Density, by material and method

PbSiO3 (P2/c). Experiment gives 6.49 g/cm³ (crystalline) and 6488 kg/m³, or 6.488 g/cm³ (alamosite). Calculations give 6.29 g/cm³ with DFT (r2SCAN), 6.35 g/cm³ with r2SCAN0, 6.321 g/cm³ with DFT (PBEsol), 6.45 g/cm³ with r2SCAN+rVV10 and 6.14 g/cm³ with hybrid DFT (HSE06).

CaCd2P2 (P-3m1). Experiment gives 4.87 g/cm³ (CaAl2Si2 type, X-ray density, X-ray diffraction). Calculations give 5.002 g/cm³ with DFT (PBEsol), 4.764 g/cm³ with DFT (PBE), 4.84 g/cm³ with DFT (r2SCAN), 4.99 g/cm³ with HSEsol, 4.83 g/cm³ with hybrid DFT (HSE06), 4.91 g/cm³ with r2SCAN+rVV10 and 4.69 g/cm³ with BEEF-vdW.

cristobalite-type BAsO4. Measurements give 3.64 g/cm³ (tetragonal, 298 K) and 3.642 g/cm³ (tetragonal, calculated from X-ray cell). Calculations give 3.63 g/cm³ with DFT (r2SCAN), 3.57 g/cm³ with DFT (PBEsol), 3.458 g/cm³ with DFT (PBE), 3.56 g/cm³ with hybrid DFT (HSE06) and 3.71 g/cm³ with r2SCAN+rVV10.

1T-PdTe2. Measurements give 8.33 g/cm³ (Cd(OH)2 (C6) type, single crystal, pycnometry), 8.3 g/cm³ (Cd(OH)2 (C6) type, single crystal, X-ray density) and 8.29 g/cm³ (CdI2 type, polycrystal). Calculations give 8.376 g/cm³ with DFT (PBEsol), 7.99 g/cm³ with DFT (r2SCAN), 8.15 g/cm³ with r2SCAN+D4, 8.223 g/cm³ with r2SCAN+D3(BJ), 7.91 g/cm³ with DFT (PBE), 8.29 g/cm³ with vdW-DF-cx, 8.12 g/cm³ with optB86b-vdW and 8.18 g/cm³ with r2SCAN+rVV10.